According to SevenNet-0 (machine-learned potential), cubic RuCu₃ intermetallic (space group Pm3̄m) has a V/N of 12.6 Å³/atom. At the HSE06 level, orthorhombic BeCdSn₂Sb₂As₂ (space group Fmm2) shows a V/N of 27.9 Å³/atom.